DFT results

CHC(C)O(ads) → CC(C)O(ads) + H(ads) on the Mo(111) surface; rev-vdW-DF2 (remark: this method missed its lab check); forward activation barrier from the adsorbed reactant: 1.23 eV
dissociation of adsorbed Ti(CH₃CH(CH₃)O)4 into adsorbed Ti(CH₃CH(CH₃)O)3 and CH₃CH(CH₃)O on Al-terminated Al₃Ti(110); RPBE//rev-vdW-DF2; forward activation barrier from the adsorbed reactant: 0.60 eV; TS energy vs. gas-phase reactant: 0.27 eV
CHCHCHCHCCHC(ads) → CCHCHCHCCHC(ads) + H(ads) on the Rh(111) surface; rev-vdW-DF2 (remark: this method missed its lab check); forward activation barrier from the adsorbed reactant: 0.43 eV
cyclo[C(CHCH₃)CHCHCHCHCH]_ads → cyclo[C(CHCH₂)CHCHCHCHCH]_ads + H_ads at the ruthenium (0001) surface; optB88-vdW//rev-vdW-DF2 (remark: the same calculation in rev-vdW-DF2 missed its lab check); forward activation barrier from the adsorbed reactant: 0.80 eV
the reaction AlH(dmap)* → Al(dmap)* + H* on Cu(111), dmap: 1-dimethylamino-2-propoxide; r2SCAN+rVV10//rev-vdW-DF2 (remark: the same calculation in rev-vdW-DF2 missed its lab check); forward activation barrier from the adsorbed reactant: 0.07 eV
CH₃CN* → CH₂CN* + H* on the Si-terminated CoSi₂(111) surface; RPBE//rev-vdW-DF2; forward activation barrier from the adsorbed reactant: 1.59 eV; TS energy vs. gas-phase reactant: 1.19 eV
the reaction CHNH2* → CNH2* + H* on Al-terminated γ-TiAl(110); RPBE//rev-vdW-DF2; forward activation barrier from the adsorbed reactant: 0.37 eV
CH₃CHCH₂* → CH₃CHCH* + H* on the Si-terminated Mo₃Si(110) surface; r2SCAN+rVV10//rev-vdW-DF2 (remark: the same calculation in rev-vdW-DF2 missed its lab check); forward activation barrier from the adsorbed reactant: 0.69 eV; TS energy vs. gas-phase reactant: -0.13 eV
SiF₂I₂* → SiFI₂* + F* on the Si-terminated NiSi₂(111) surface; rev-vdW-DF2 (remark: this method missed its lab check; only an estimate, as no saddle converged); forward activation barrier from the adsorbed reactant: 0.44 eV; TS energy vs. gas-phase reactant: -0.05 eV
the reaction SiCl2I2* → SiCl2I* + I* on Ru/Si-terminated CsCl-type RuSi(110); RPBE//rev-vdW-DF2 (remark: it probably has a faster way to split; the reactant is unbound in this method, so this means little); forward activation barrier from the adsorbed reactant: 0.18 eV
reaction SiClI3* → SiI3* + Cl* on Si-terminated ZrSi2(021) (axes c < a < b); RPBE//rev-vdW-DF2 (remark: the path may rise further; only an estimate, as no saddle converged; the reactant is unbound in this method, so this means little; the top lies below the separated reactants or products); forward activation barrier from the adsorbed reactant: -0.43 eV
reaction chain-C6* → 2 CCC* on Al/Ni-terminated NiAl(110), chain-C6: a chain of bare carbon atoms; RPBE//rev-vdW-DF2; forward activation barrier from the adsorbed reactant: 1.72 eV